At the r²SCAN level, ScRhCuSi2 (space group F222) shows an electronic DOS in a window of about ±0.4 eV centered on the Fermi energy of 0.536 states/eV per atom.